Calculations on a Si atom (in C7H9O2Si; bonded to 2 O and C, and to O of the surface) of the adsorbed product of the step O-SiPh(OMe)2* + H2O → O-SiPh(OH)(OMe)* + MeOH (earlier: SiPh(OMe)3 binds at O-H and loses OMe as MeOH) on amorphous SiO2 with 4.1 OH per nm² (coverage 0.69 per nm²) with r2SCAN+rVV10 (remark: one small patch, and a learned potential made the glass; the surface is metastable, as it has a lower form; the product may have lower forms) yield a shortest Si–O bond of 1.62 Å, a longest Si–O bond length of 1.65 Å, a silicon–carbon bond length of 1.83 Å, a Si–O(surf) bond length of 1.65 Å and a Δz above the uppermost heavy atom of the adsorbate-free surface of 0.7 Å.